Computed values

Crystal, Symmetry, Case, Method, Remark, Result
NbN, Fm-3m, dilute C solute on N's site, DFT (r2SCAN), with a chemical potential of -1.78 eV for the replaced atom, heat of solution from its element -1.03 eV
YbPdIn2, "Cmcm, No. 63", single iridium impurity atom, DFT (r2SCAN), it replaces Pd; with a chemical potential of -1.17 eV for the replaced atom, heat of solution from its element -0.71 eV
Nb3GaC, "Cmcm, No. 63", single aluminum impurity atom, DFT (r2SCAN), it replaces Ga; with a chemical potential of -1.14 eV for the replaced atom, heat of solution from its element -0.82 eV
W, Pm-3n, dilute Zn solute, DFT (r2SCAN), it replaces W, heat of solution from its element 0.98 eV; change of volume -3.4 Å³ per solute atom; strongest binding with a neighbouring vacancy 0.21 eV